First-principles data

* hafnium germanate (HfGeO₄) in I4₁/a, tetragonal, neutral vacancy on the oxygen sublattice, O-rich: HSE06 hybrid DFT ΔE_f 4.30 eV
* TlMo6Se8 in R-3, neutral Se vacancy, Se-rich: r2SCAN meta-GGA ΔE_f 2.45 eV
* CaNiSi₂ in Cmcm, orthorhombic, neutral vacancy on the nickel sublattice, Ni-rich: r2SCAN meta-GGA ΔE_f 2.02 eV
* orthorhombic O₅TiY₂, neutral vacancy on the oxygen sublattice, O-rich: HSE06 hybrid DFT ΔE_f 5.71 eV
* BeCr2O4 in Pnma, neutral Cr vacancy, Cr-rich: r2SCAN meta-GGA ΔE_f 6.50 eV
* ZrPdAl in Amm2, neutral Al vacancy, Al-rich: r2SCAN meta-GGA ΔE_f 2.83 eV
* Co₃Fe₈O₁₆Zn in Cm, monoclinic, neutral vacancy on the oxygen sublattice, O-rich: r2SCAN+U ΔE_f 3.95 eV
* mercury indium selenide (HgIn₂Se₄) in I-4, tetragonal, neutral vacancy on the selenium sublattice, Se-rich: r2SCAN+rVV10 ΔE_f 2.00 eV
* Mg₂S₂SeZn in Cmc2₁, orthorhombic, neutral vacancy on the zinc sublattice, Zn-rich: r2SCAN meta-GGA ΔE_f 4.24 eV
* Al₃Pd₂U in P6/mmm, hexagonal, neutral vacancy on the aluminum sublattice, Al-rich: r2SCAN meta-GGA ΔE_f 2.20 eV
* Ti8N5 in P-4m2, neutral N vacancy, N-rich: r2SCAN meta-GGA ΔE_f 2.95 eV
* InO₆Y₃ in Ia-3, cubic, neutral vacancy on the oxygen sublattice, O-rich: HSE06 hybrid DFT ΔE_f 5.18 eV